Calculated properties

| crystal | symmetry | case | functional | calculated Eg [eV] |
|---|---|---|---|---|
| MgCdZnSe2S | P1 | - | HSE06 | 2.59 |
| BaPbTe2 | R-3m | on the lattice of BaCaTe2 | rMS-RPBEl | 1.82 |